Calculated properties

## Al3Os2 in I4/mmm, unsupported (101) film with a thickness of 1.88 nm, made, 31 atomic planes thick, aluminum outermost on each side, initially 0.59 Å from the aluminum plane beneath
DFT (r2SCAN) results
remark: magnetic here, unlike the bulk, perhaps spuriously
relaxed interlayer spacing d_1,2 (layers numbered from the top): 0.314 Å
relaxed interlayer spacing d_2,3 (layers numbered from the top): 0.591 Å
relaxed interlayer spacing d_3,4 (layers numbered from the top): 0.532 Å